Compound & System & Theory & Remark & Result \\
\hline
uncovered Mo(110) substrate & one impact of a neutral 25 eV H atom, incident along the normal, aimed at a point 0.1 Å from the highest Mo atom, on a line that passes 0.10 Å from Mo at the top and 1.47 Å from Mo 2.1 Å below the top, slab at 0 K, depths below the host's highest atom, negative above it & r2SCAN molecular dynamics & one trajectory, not a mean; leaves out the loss to the electrons, which may be larger & depth of the projectile at t = 5.2 fs -1.78 angstrom; depth of the projectile at t = 6.1 fs -2.38 angstrom \\
uncovered Pt(111) substrate & one impact of a neutral 6.8 eV Xe atom, incident at 30° from the normal, on a line that passes 1.38 Å from Pt at the top and 1.69 Å from Pt at the top, slab at 0 K, depths below the host's highest atom, negative above it & r2SCAN molecular dynamics & one trajectory, not a mean & depth of the projectile at t = 1.3 fs -4.41 angstrom; depth of the projectile at t = 24 fs -3.78 angstrom; depth of the projectile at t = 44.4 fs -3.21 angstrom; depth of the projectile at t = 65 fs -2.65 angstrom; depth of the projectile at t = 86.4 fs -2.10 angstrom; depth of the projectile at t = 112.7 fs -1.66 angstrom \\